compound & case & functional & remark & transition-state energy (relative to the separated reactants) [eV] \\
\hline
bare tungsten(110) & reaction Hf(MeCp)2Me(OMe) → C14H19HfO* + H* (by C-H scission; Hf(MeCp)2Me(OMe) = methoxo(methyl)bis(methylcyclopentadienyl)hafnium), 1.13 nm² periodic slab model & RPBE//r2SCAN+rVV10 & r2SCAN+rVV10 missed its lab check on barriers; crowded by its periodic images & 0.66 \\